Calculated properties

rhombohedral ordered In0.5Ga0.5Se [R3m], uniaxial strain ε = +4.5% along [1-100] by PET-OMAD-S+D3(BJ) (machine-learned potential) (remark: without LO-TO splitting) → highest phonon wavenumber at q = 0 (without LO–TO splitting) 261 cm-1
orthorhombic TiNbSi4 [Amm2] by PET-OMat-S (machine-learned potential) (remark: without LO-TO splitting) → highest phonon wavenumber at q = 0 (without LO–TO splitting) 437 cm-1
cubic RbLi2Sb [Fm-3m] by PBE+D4 (remark: without LO-TO splitting) → highest phonon wavenumber at q = 0 (without LO–TO splitting) 224 cm-1
rhombohedral ordered Cd0.5Hg0.5S [R3m], uniaxial strain ε = +0.5% along [11-20] by Stillinger-Weber (force field) (remark: without LO-TO splitting) → highest phonon wavenumber at q = 0 (without LO–TO splitting) 370 cm-1
hexagonal ordered Hf0.5Zr0.5 [P-6m2] by DFT (PBE) (remark: without LO-TO splitting) → highest phonon wavenumber at q = 0 (without LO–TO splitting) 125 cm-1
cubic HgSe2 [Pa-3], at the lattice parameters of HgS2 by PBE+D3(BJ) (remark: without LO-TO splitting) → highest phonon wavenumber at q = 0 (without LO–TO splitting) 270 cm-1
rhombohedral PbSnSe2 [R-3m] by DFT (PBE) (remark: without LO-TO splitting) → highest phonon wavenumber at q = 0 (without LO–TO splitting) 136 cm-1
cubic YPtBi [F-43m], biaxial ε∥ = -3%, (111) plane by PET-OMat-S (machine-learned potential) (remark: without LO-TO splitting) → highest phonon wavenumber at q = 0 (without LO–TO splitting) 167 cm-1